DFT results

We ran r²SCAN with semicore states on an O atom (bonded to 2 In and 1 Ga at 1.82 to 2.36 Å) in amorphous In-Ga-Zn oxide (In:Ga:Zn = 3:2:1) (defect-free, quenched sample 7) (remark: such values missed their lab check; a learned potential made the glass) and found that its C_Q(¹⁷O) is 5.94 MHz.

When an O atom (bonded to 3 Ga; 3.43 Å from the defect) at an O vacancy holding one H (charge +1; as H on metal; the missing O was bonded to 3 Ga; nearest metals Ga at 1.6 Å, Ga at 2.8 Å, Ga at 2.9 Å, In at 3.1 Å and Ga at 3.5 Å) in amorphous In-Ga oxide (In:Ga = 1:2) is calculated with LAK on r²SCAN geometries (remark: such values missed their lab check; a learned potential made the glass), the C_Q(¹⁷O) is 5.03 MHz.

We ran LAK on r²SCAN geometries on an O atom (bonded to 2 Ga and 1 Zn; 2.73 Å from the defect) at interstitial H (charge -1; as H on metal; nearest metals Zn at 1.7 Å, Ga at 1.9 Å, Zn at 2.1 Å, Ga at 2.4 Å and Zn at 2.9 Å) in amorphous indium gallium zinc oxide with an atomic ratio of In:Ga:Zn = 1:3:6 (remark: such values missed their lab check; a learned potential made the glass; usually not the lowest form at this charge) and found that its C_Q(¹⁷O) is 5.15 MHz.

When an O atom (bonded to 3 Ga; 2.37 Å from the defect) at an O vacancy holding two H (charge 0; as two H on metals; the missing O was bonded to 3 Ga; nearest metals Ga at 1.6 Å, Ga at 2.0 Å, Ga at 2.1 Å, Ga at 3.0 Å and Ga at 3.6 Å) in amorphous Ga2O3 is calculated with r²SCAN (remark: such values missed their lab check; a learned potential made the glass), the C_Q(¹⁷O) is 5.34 MHz and the quadrupole asymmetry parameter η is 0.44.

When an O atom (bonded to 3 In and 1 Ga at 2.03 to 2.28 Å) in amorphous In-Ga-O with In:Ga = 2:1 (quenched structure 3, no defects) is calculated with r²SCAN with semicore states (remark: such values missed their lab check; a learned potential made the glass), the C_Q(¹⁷O) is -1.89 MHz.

When an O atom (bonded to 3 In and 1 Zn; 3.80 Å from the defect) at an O vacancy (charge 0; the missing O was bonded to 2 In and 2 Zn; nearest metals Zn at 1.6 Å, Zn at 1.8 Å, In at 1.8 Å, In at 2.5 Å and Zn at 3.7 Å) in amorphous In-Ga-Zn oxide (In:Ga:Zn = 3:1:1) is calculated with LAK on r²SCAN geometries (remark: such values missed their lab check; a learned potential made the glass), the C_Q(¹⁷O) is -1.47 MHz.

We ran r²SCAN on an O atom (of a hydroxyl; neighbours In at 2.27 Å (which has 6 O), In at 2.31 Å (4 O), In at 2.32 Å (6 O); H at 0.983 Å; 0.98 Å from the defect) at interstitial H (charge -1; as a hydroxyl; nearest metals Zn at 2.4 Å, In at 2.6 Å, In at 2.7 Å, Zn at 2.8 Å and In at 2.9 Å) in amorphous In-Zn-O with In:Zn = 2:1 (remark: such values missed their lab check; a learned potential made the glass; it may ionize in a larger cell; metals trap two of the electrons, and in HSE06 such forms are almost never as stable as charge +1; includes a lasting rearrangement of the glass) and found that its C_Q(¹⁷O) is -4.96 MHz and its quadrupole asymmetry parameter η is 0.53.

When an O atom (bonded to 2 Ga and 1 Zn at 1.81 to 1.95 Å) in amorphous indium gallium zinc oxide with an atomic ratio of In:Ga:Zn = 5:1:6 (quenched structure 7, no defects) is calculated with r²SCAN with semicore states (remark: such values missed their lab check; a learned potential made the glass), the C_Q(¹⁷O) is 5.43 MHz.

We ran LAK on r²SCAN geometries on an O atom (bonded to 2 Ga and 1 Zn; to 3 Ga and 1 Zn without the defect; 2.79 Å from the defect) at an O vacancy with one H 3.9 Å away (charge -1; as H on metal; the missing O was bonded to 1 In and 2 Ga; the metals nearest to the vacant site are In at 1.4 Å, Ga at 1.7 Å, Zn at 2.2 Å, Ga at 2.8 Å and Zn at 3.6 Å) in amorphous In-Ga-Zn oxide (In:Ga:Zn = 1:2:1) (remark: such values missed their lab check; a learned potential made the glass; metals trap two of the electrons, and in HSE06 such forms are almost never as stable as charge +1) and found that its C_Q(¹⁷O) is 4.49 MHz.

When an O atom (bonded to 3 In and 1 Zn at 1.99 to 2.24 Å) in amorphous In-Zn-O with In:Zn = 1:1 (quenched structure 5, no defects) is calculated with r²SCAN with semicore states (remark: such values missed their lab check; a learned potential made the glass), the C_Q(¹⁷O) is 3.88 MHz.

We ran HSE06 on r²SCAN geometries on an O atom (bonded to 1 Ga and 3 Zn; 2.95 Å from the defect) at an O vacancy holding one H (charge +1; as H on metal; the missing O was bonded to 2 Ga and 1 Zn; nearest metals Ga at 1.5 Å, Ga at 2.1 Å, Zn at 2.3 Å, Ga at 3.3 Å and Ga at 3.4 Å) in amorphous Ga-Zn-O with Ga:Zn = 1:1 (remark: such values missed their lab check; a learned potential made the glass) and found that its C_Q(¹⁷O) is 1.58 MHz.

When an O atom (bonded to 1 In and 2 Zn; 3.55 Å from the defect) at interstitial H (charge -1; as H on metal; nearest metals Ga at 1.6 Å, In at 2.1 Å, In at 2.9 Å, Zn at 3.4 Å and Ga at 3.7 Å) in amorphous indium gallium zinc oxide with an atomic ratio of In:Ga:Zn = 2:1:3 is calculated with r²SCAN (remark: such values missed their lab check; a learned potential made the glass; usually not the lowest form at this charge; includes a lasting rearrangement of the glass), the C_Q(¹⁷O) is 3.70 MHz and the quadrupole asymmetry parameter η is 0.65.

When an O atom (bonded to 3 Ga; 3.96 Å from the defect) at an O vacancy (charge +2; the missing O was bonded to 2 Ga and 2 Zn; nearest metals Ga at 2.1 Å, Zn at 2.2 Å, Ga at 2.4 Å, Ga at 3.5 Å and Zn at 3.5 Å) in amorphous Ga-Zn-O with Ga:Zn = 2:1 is calculated with r²SCAN (remark: such values missed their lab check; a learned potential made the glass; includes a lasting rearrangement of the glass), the C_Q(¹⁷O) is 5.20 MHz and the quadrupole asymmetry parameter η is 0.52.

We ran LAK on r²SCAN geometries on an O atom (bonded to 2 Ga and 1 Zn; 3.06 Å from the defect) at an O vacancy (charge +2; the missing O was bonded to 2 Ga and 1 Zn; nearest metals Ga at 2.1 Å, Ga at 2.5 Å, Zn at 2.6 Å, Ga at 2.9 Å and Ga at 3.3 Å) in amorphous Ga-Zn-O with Ga:Zn = 5:1 (remark: such values missed their lab check; a learned potential made the glass; includes a lasting rearrangement of the glass) and found that its C_Q(¹⁷O) is 5.97 MHz.

We ran HSE06 on r²SCAN geometries on an O atom (of a hydroxyl; neighbours Zn at 1.91 Å (which has 3 O), Zn at 1.95 Å (4 O); H at 0.968 Å; 0.97 Å from the defect) at interstitial H (charge +1; as a hydroxyl; nearest metals Zn at 2.5 Å, Zn at 2.6 Å, Ga at 3.3 Å, Zn at 3.4 Å and In at 3.4 Å) in amorphous InGaZnO<sub>4</sub> with a low mass density of 5.24 g cm⁻³ (remark: such values missed their lab check; a learned potential made the glass; includes a lasting rearrangement of the glass; the sign means little, as η is near 1) and found that its C_Q(¹⁷O) is -6.78 MHz and its quadrupole asymmetry parameter η is 0.96.

When an O atom (bonded to 4 Zn; 3.18 Å from the defect) at an O vacancy holding two H (charge +2; as one H on metal and a hydroxyl; the missing O was bonded to 2 Ga and 1 Zn; nearest metals Ga at 1.7 Å, Zn at 2.0 Å, Ga at 2.9 Å, Zn at 3.0 Å and Ga at 3.3 Å) in amorphous Ga-Zn-O with Ga:Zn = 1:5 is calculated with r²SCAN (remark: such values missed their lab check; a learned potential made the glass), the C_Q(¹⁷O) is 2.24 MHz and the quadrupole asymmetry parameter η is 0.37.

We ran HSE06 on r²SCAN geometries on an O atom (bonded to 2 In and 2 Zn; 3.07 Å from the defect) at an O vacancy holding two H (charge +2; as one H on metal and a hydroxyl; the missing O was bonded to 1 In and 2 Zn; nearest metals Zn at 1.9 Å, Zn at 2.0 Å, In at 2.1 Å, In at 3.3 Å and Ga at 3.4 Å) in amorphous In-Ga-Zn oxide (In:Ga:Zn = 3:1:2) (remark: such values missed their lab check; a learned potential made the glass) and found that its C_Q(¹⁷O) is 2.81 MHz.

We ran r²SCAN on an O atom (bonded to 1 In, 2 Ga and 1 Zn; 3.99 Å from the defect) at interstitial H (charge +1; as a hydroxyl; nearest metals Zn at 2.2 Å, Zn at 2.4 Å, In at 2.6 Å, Zn at 2.6 Å and Ga at 2.9 Å) in amorphous indium gallium zinc oxide with an atomic ratio of In:Ga:Zn = 1:3:2 (remark: such values missed their lab check; a learned potential made the glass; the sign means little, as η is near 1) and found that its C_Q(¹⁷O) is -2.06 MHz and its quadrupole asymmetry parameter η is 0.94.

When an O atom (bonded to 1 In and 3 Zn; 3.35 Å from the defect) (the lower in coupling of 2 such) at an O vacancy holding one H (charge -1; as H on metal; the missing O was bonded to 1 In and 3 Zn; nearest metals Zn at 1.5 Å, Zn at 1.9 Å, In at 2.2 Å, Zn at 2.7 Å and Zn at 2.9 Å) in amorphous In-Zn oxide (In:Zn = 1:3) is calculated with HSE06 on r²SCAN geometries (remark: such values missed their lab check; a learned potential made the glass; it may ionize in a larger cell; metals trap two of the electrons, and in HSE06 such forms are almost never as stable as charge +1), the C_Q(¹⁷O) is -3.01 MHz.

We ran LAK on r²SCAN geometries on an O atom (bonded to 3 Ga at 1.87 to 1.89 Å) in amorphous Ga-Zn-O with Ga:Zn = 1:2 (quenched structure 3, no defects) (remark: such values missed their lab check; a learned potential made the glass) and found that its C_Q(¹⁷O) is 5.67 MHz.

When an O atom (bonded to 2 In and 1 Zn; to 3 In and 1 Zn without the defect; 1.77 Å from the defect) at interstitial H (charge +1; as a hydroxyl; nearest metals Ga at 2.4 Å, In at 2.6 Å, In at 2.8 Å, In at 2.9 Å and Zn at 3.2 Å) in amorphous indium gallium zinc oxide with an atomic ratio of In:Ga:Zn = 10:1:1 is calculated with LAK on r²SCAN geometries (remark: such values missed their lab check; a learned potential made the glass; includes a lasting rearrangement of the glass), the C_Q(¹⁷O) is 3.15 MHz.

We ran LAK on r²SCAN geometries on an O atom (bonded to 2 In and 1 Ga at 1.83 to 2.13 Å) in amorphous indium gallium zinc oxide with an atomic ratio of In:Ga:Zn = 2:3:1 (quenched structure 6, no defects) (remark: such values missed their lab check; a learned potential made the glass) and found that its C_Q(¹⁷O) is 4.61 MHz.

When an O atom (neighbours Ga at 1.82 Å (which has 4 O), Ga at 1.87 Å (5 O), In at 2.19 Å (5 O); 2.65 Å from the defect) at interstitial H (charge -1; as H on metal; nearest metals In at 1.8 Å, Ga at 2.9 Å, Ga at 3.0 Å, Ga at 3.2 Å and Ga at 3.3 Å) in amorphous In-Ga-O with In:Ga = 1:1 is calculated with r²SCAN (remark: such values missed their lab check; a learned potential made the glass; usually not the lowest form at this charge; the sign means little, as η is near 1), the C_Q(¹⁷O) is 5.64 MHz and the quadrupole asymmetry parameter η is 0.99.

When an O atom (bonded to 3 In and 1 Zn; 3.06 Å from the defect) at interstitial H (charge -1; as H on metal; nearest metals In at 1.8 Å, In at 1.9 Å, In at 3.0 Å, In at 3.5 Å and Zn at 3.6 Å) in amorphous In-Zn oxide (In:Zn = 5:1) is calculated with LAK on r²SCAN geometries (remark: such values missed their lab check; a learned potential made the glass; usually not the lowest form at this charge), the C_Q(¹⁷O) is 1.60 MHz.